the F_O point defect in R3c LiNbO3, located at the 180° domain wall with wall plane (11-20) (the Y wall, charge +1, defect at (0.25, 0.625, 0.875) of the non-polar parent's rhombohedral cell, one defect per 82 Å² of wall) was studied in HSE06 on r2SCAN+rVV10 geometries (remark: not checked against measurements; uncorrected for its images' field, which can attract the wall), where its barrier for the wall to step through the defect (easier direction) equals 0.070 eV, its barrier for the wall to step through the defect (harder direction) equals 0.194 eV, its highest overall climb for the wall to pass the defect (easier direction) equals 0.266 eV and its highest overall climb for the wall to pass the defect (harder direction) equals 0.283 eV.
gaseous BMe2(NHMe) (name: dimethyl(methylamino)borane) was studied in binary-encounter-Bethe (BEB) theory on Hartree-Fock orbitals with an ωB97M-V threshold (remark: not checked against measurements), where its total electron-impact ionization cross section at 10 eV equals 0.0573 Å², its total electron-impact ionization cross section at 12 eV equals 0.350 Å², its total electron-impact ionization cross section at 15 eV equals 1.28 Å², its total electron-impact ionization cross section at 20 eV equals 4.13 Å², its total electron-impact ionization cross section at 30 eV equals 8.42 Å² and its total electron-impact ionization cross section at 50 eV equals 12.0 Å².
Within RPBE, an ordered alloy with Bi on 1 of 16 Si sites in silicon (Si) (Fd-3m, no. 227) (neutral Si15Bi cell of symmetry F-43m, in shear on (111) along [11-2], other stresses relaxed) (remark: not checked against measurements; another distortion may set in much earlier; earlier instabilities weren't tested) is found to have an ideal shear strength (first peak of the true stress) of 6.10 GPa, an engineering shear strain at the peak stress of 35 % and a change in the ideal shear strength from the pure host's of -21.9 %.
Within transition-state theory on r2SCAN+rVV10, the reaction [S]* + TaCl5 → Cl* + [S]TaCl4* at a full inhibitor layer of butanethiol (bound by BuSH → C4H9* + S* + ½ H2; 2.7 per nm²) on W(110) (clean surface) (1.48 nm² cell, gas at 10 Pa) (remark: not checked against measurements; an unconfirmed saddle; with estimated vibrations) is found to have a log10 of the prefactor of the reaction from the adsorbed state in s⁻¹ (400 °C) of 12.1 and a log10 of the rate constant of the reaction from the adsorbed state in s⁻¹ (400 °C) of 3.4.
Within r2SCAN+rVV10, a (111) superlattice of perovskite SrTiO3 and SrSnO3 (2 and 2 cation planes in turn, stress-free, space group Pc, pseudocubic axes a ≤ b ≤ c) (remark: not checked against measurements; omits the quantum motion that keeps real SrTiO3 non-polar) is found to have a mean polar displacement of Ti along a of 0.010 Å, a mean polar displacement of Ti along b of 0.003 Å, a mean polar displacement of Ti along c of 0.003 Å and an ionic polarization from formal charges of 0.2 μC/cm².
The reaction O-H* + MoCl5 → O-MoCl4* + HCl at a full inhibitor layer of trimethoxy(propyl)silane (bound by Si(nPr)(OMe)3 + H* → SiC5H13O2* + CH4O; 2.8 per nm²) on a-SiO2 slab with 4.1 surface OH per nm² (1.45 nm² cell) was studied in r2SCAN+rVV10 (remark: one patch of a glass that a learned potential made; the slab has a lower form), where its reacting H-Cl distance at the transition state equals 1.42 Å, its reacting Mo-O distance at the transition state equals 2.09 Å, its reacting O-H distance at the transition state equals 1.46 Å and its reacting Mo-Cl distance at the transition state equals 2.56 Å.
gaseous TaO2Br⁺ (doublet, cation of: bromodioxotantalum) was studied in ωB97X-D3(BJ), where its harmonic wavenumber (mode 1 of 6 in ascending order) equals 145 cm-1, its harmonic wavenumber (mode 2 of 6 in ascending order) equals 178 cm-1, its harmonic wavenumber (mode 3 of 6 in ascending order) equals 218 cm-1, its harmonic wavenumber (mode 4 of 6 in ascending order) equals 329 cm-1, its harmonic wavenumber (mode 5 of 6 in ascending order) equals 615 cm-1 and its harmonic wavenumber (mode 6 of 6 in ascending order) equals 1032 cm-1.
Within one-shot HSE06 on r2SCAN+rVV10 orbitals and geometries, a slab model of the cubic HfO2 (111) surface (Fm-3m, free-standing, 2 cation layers) (bare) (remark: not checked against measurements; the k-mesh can miss a band edge) is found to have an electron affinity (from the bulk band edge, mean of both faces) of 2.25 eV.
Within harmonic transition-state theory on optB88-vdW//rev-vdW-DF2, the reaction Mo((CH3)3CN)2(N(CH3)2)2* → Mo((CH3)3CN)2(N(CH3)2)* + N(CH3)2* on Mo(110) (remark: the same calculation in rev-vdW-DF2 missed its lab check on barriers) is found to have a log10 of the forward rate constant in s⁻¹ (200 °C) of 6.1, a log10 of the forward rate constant in s⁻¹ (300 °C) of 7.4, a log10 of the forward rate constant in s⁻¹ (400 °C) of 8.3, a log10 of the backward rate constant in s⁻¹ (300 °C, per site at unit coverages) of -2.3 and a log10 of the reaction probability per collision from the gas (300 °C) of 0.0.
Within transition-state theory on ωB97M-V//r2SCAN+rVV10, the reaction [C6H4N3]* + HfCp(NMe2)3 → NMe2* + [C6H4N3]Hf(C5H5)(NMe2)2 (HfCp(NMe2)3 = (cyclopentadienyl)tris(dimethylamido)hafnium) at a full inhibitor layer of benzotriazole (bound by benzotriazole + NH2* → C6H4N3* + NH3; 3.4 per nm²) on amorphous Si3N4 film surface with NH2 and NH site densities of 4.3 and 4.3 nm⁻², respectively (1.16 nm² cell, gas at 10 Pa) (remark: not checked against measurements; from a constrained structure, not a true saddle; its edge-sharing tetrahedra may be unusually reactive; one patch of a glass that a learned potential made; the final products' energy is unknown; the slab has a lower form; with estimated vibrations) is found to have a log10 of the net rate per site in s⁻¹, ignoring competing reactions (150 °C) of -53.3, a log10 of the net rate per site in s⁻¹, ignoring competing reactions (250 °C) of -43.9 and a log10 of the net rate per site in s⁻¹, ignoring competing reactions (350 °C) of -37.6.
cubic dititanium carbide was studied in rev-vdW-DF2 (remark: not checked against measurements), where its formation energy equals -0.70 eV per atom.
the gas-phase reaction P(NEt2)3 + NH3 → P(NH2)(NEt2)2 + HNEt2 was studied in transition-state theory on PBE0-D3(BJ) (remark: not checked against measurements; the barrier from the reactants' complex may be much higher), where its log10 of the rate per molecule in s⁻¹ under 100 Pa of the co-reactant (200 °C) equals -21.5, its log10 of the rate per molecule in s⁻¹ under 100 Pa of the co-reactant (300 °C) equals -17.3 and its log10 of the rate per molecule in s⁻¹ under 100 Pa of the co-reactant (400 °C) equals -14.4.
Within rev-vdW-DF2//r2SCAN+rVV10, a neutral In atom on Ga's site in c(4×4)α reconstruction of clean GaAs(001) (1.28 nm² cell) (remark: r2SCAN+rVV10 missed its lab check) is found to have a segregation energy from the ninth atomic layer to the top atomic layer (negative if favourable) of -0.21 eV, a segregation energy from the ninth atomic layer to the third atomic layer (negative if favourable) of -0.16 eV, a segregation energy from the ninth atomic layer to the fifth atomic layer (negative if favourable) of 0.00 eV and a segregation energy from the ninth atomic layer to the seventh atomic layer (negative if favourable) of -0.02 eV.
the second intermediate in the cleavage of the Y–O bond of the Y2O3 cluster model Y(OH)2(H2O)-OY(OH)2(H2O) by HF2⁻ in aqueous solution (3 further explicit waters, etchant at 1 mol/L, a path on which the metal first binds the new group; at this point: with the bond whole and a new group other than water on the metal) was studied in B3LYP-D4/C-PCM, where its Y-O distance (bond to the leaving group) equals 2.303 Å.
Within ωB97M-V//ωB97X-D3(BJ), the gas-phase reaction BBr3⁻ → BBr2⁻ + Br (remark: not checked against measurements) is found to have a dissociation energy at 0 K of 3.35 eV.
the aqueous conversion of [Si(C2H3NO2)(OH)3]⁻ (trigonal bipyramidal, singlet, ligand bound by 1 O on N and 1 carbonyl O) to [Si(C2H4NO2)(OH)4]⁻ (trigonal bipyramidal, singlet, ligand bound by 1 O on N, protonated at amide N) (balanced by liquid water; ligand, in any protonation state: acetohydroxamate) was studied in LC-ωPBE-D3(BJ)/SMD//B3LYP-D4 with no outer waters (remark: not checked against measurements), where its standard Gibbs energy change at 25 °C equals 18.0 kJ/mol.
Within r2SCAN on PBEsol geometries, randomly placed Al atoms on Ta sites in ditantalum nitride (Ta2N) (P-3m1, no. 164) (6.1 per 100 lattice sites, or 9% of the Ta sites) is found to have a density of states at the Fermi level of 0.36 states/(eV atom).
The removal of one surface atom as SF4(g) on 2D MoS2 (one monolayer thick) after uptake of 2.9 F atoms per nm² (1.40 nm² cell) was studied in rev-vdW-DF2//r2SCAN+rVV10 (remark: not checked against measurements; a rebuilt layer, which a real surface needn't reach; an upper bound; its electronic state is in doubt), where its removal energy (at the easiest site found, with any ligands taken from the surface) equals 7.84 eV.
The reaction Br* + H* → HBr(g) (recombinative desorption) at an atom of a step's edge and a top atom bonded to it (Si-Br and C-H) on otherwise H-passivated 4H-SiC(000-1) surface with bilayer-high steps (2.62 nm² cell) was studied in transition-state theory on ωB97M-V//r2SCAN+rVV10 (remark: r2SCAN+rVV10 missed its lab check on barriers; the products lie above the transition state; the saddle may be that of another motion), where its log10 of the rate constant of crossing the barrier in s⁻¹ (1100 °C) equals 1.7, its log10 of the rate constant of crossing the barrier in s⁻¹ (1350 °C) equals 3.8 and its log10 of the rate constant of crossing the barrier in s⁻¹ (1600 °C) equals 5.3.
w-GaN with 41.7% Sc on the cation sublattice, ordered as complete columns parallel to c (stress-free, Ga28Sc20N48 cell, single domain) was studied in r2SCAN+rVV10 (remark: not checked against measurements), where its elastic constant C11 equals 278 GPa, its elastic constant C12 equals 147 GPa, its elastic constant C13 equals 127 GPa, its elastic constant C33 equals 215 GPa and its elastic constant C44 equals 79 GPa.
Within CCSD(T)//ωB97X-D3(BJ), the gas-phase dissociative electron attachment e⁻ + Zr(NEtMe) → Zr + NEtMe⁻ (remark: not checked against measurements; a ground state's spin is unsure; an atom's spin-orbit lowering may be too small) is found to have a thermochemical threshold energy at 0 K of 2.98 eV.
Carbon replacing oxygen neighboring silicon replacing gallium (C_O–Si_Ga) in beta-gallium oxide (C2/m, no. 12) (charge -1, on the O site with 4 Ga at 1.87 to 2.07 Å and the Ga site with 4 O at 1.84 to 1.87 Å, atom: C with 1 Si at 1.76 Å and 3 Ga at 1.95 to 2.00 Å, part of the defect) was studied in r2SCAN ΔSCF (remark: such values missed their lab check; less sure, as charge may have moved towards the hole), where its core-level C 1s binding-energy shift (relative to interstitial C at charge +4) equals -11.59 eV and its final-state (screening) part of the C 1s shift (relative to interstitial C at charge +4) equals -1.08 eV.
An O atom (neighbours Ga at 1.91 Å (which has 4 O), Zn at 2.00 Å (4 O), Zn at 2.03 Å (4 O), In at 2.27 Å (4 O); 2.77 Å from the defect) at an O vacancy (charge +1; the missing O was bonded to 1 In and 2 Zn; nearest metals Zn at 2.0 Å, Zn at 2.3 Å, In at 2.3 Å, Ga at 3.3 Å and Ga at 3.5 Å) in amorphous In-Ga-Zn oxide (In:Ga:Zn = 1:1:2) was studied in r2SCAN (remark: not checked against measurements; a learned potential made the glass; it may ionize in a larger cell; this form is never the stable one in HSE06), where its isotropic ¹⁷O hyperfine coupling equals -110 MHz, its principal ¹⁷O hyperfine value (smallest in size) equals -103 MHz, its principal ¹⁷O hyperfine value (middle in size) equals -104 MHz and its principal ¹⁷O hyperfine value (largest in size) equals -122 MHz.
Within rev-vdW-DF2, Cr on Hf's site in free-standing monolayer 1T-HfSe2 is found to have a most stable charge with Fermi level in mid gap of -1 e.